Simulation summary

[ωB97X-D3(BJ)] gaseous Te(NHMe)2⁻, doublet, anion of: bis(methylamido)tellurium: centre-to-ligand Te–N distance = 2.211 Å, θ_N-Te-N = 153 degrees